Formula	Symmetry	Case	Functional	Result	measured
Sr2Ir2In	C2/c	(11-1) surface	DFT (r2SCAN)	WF 2.86 eV	-
Sr$_3$B$_2$O$_6$	R$\bar{3}$c, #167	temperature: 300	Boltzmann equation in PET-MAD, on a structure that the potential relaxed and DFT didn't	coherence fraction κ$_C$/κ$_L$ at 300 K (MLIP, BTE) 38.76 %; relative weight of the four-phonon channel in the scattering of phonons that carry heat, from MLIP-based Boltzmann transport at 300 K 16.0 %; κ-weighted median phonon MFP (MLIP, BTE, 300 K) 1.8 nm; MLIP lattice thermal conductivity in the a direction at 300 K from the phonon BTE 1.30 W/(m·K); BTE-calculated LTC along the b axis at 300 K using a machine-learning force field (MLFF) 1.30 W/(m·K); c-axis lattice thermal conductivity at 300 K from the Boltzmann transport equation with a machine-learned potential 1.11 W/(m·K)	-
Y2Ga3	Cmcm	-	DFT (r2SCAN)	square root of the Fermi-surface average of v_F² 4.60 10⁵ m/s; plasma frequency for light polarized along a 3.16 eV; plasma frequency along the b axis 1.98 eV; ω$_p$,c 3.93 eV	-
Nd$_2$Zn$_{15}$Ge$_2$	R$\bar{3}$m, #166	-	r²SCAN with the coupling to phonons	Sommerfeld constant from r2SCAN with any spin-orbit coupling correction included 14.55 mJ/(mol K²)	-
MoPd4	R-3m	-	r²SCAN, intrinsic part, bands filled at 300 K	SHC for spin along the spin-current direction (r2SCAN) 45 ħ/e S/cm; spin Hall conductivity (r2SCAN) 599 ħ/e S/cm	-
zinc-blende magnesium selenide	F$\bar{4}$3m, #216	-	r²SCAN, of the electrons alone, at long wavelengths	refractive index anisotropy (Δn) 0.000; refractive index (RI) 2.059	MgSe (halite type, Fm-3m): refractive index 2.48 (at 589 nm)
La$_4$As$_3$S	Cmmm, #65	gap: HSE06, wavelength: 193, period: 100, width: 30, height: 150	r²SCAN, with independent particles	film RI at 193 nm 2.28; film extinction coefficient at 193 nm 1.87	-
orthorhombic germanium(II) sulfide	Pnma, #62	-	strained cells' levels (r²SCAN, without spin-orbit coupling)	deformation potential constant E$_1$ for electrons 3.7 eV	-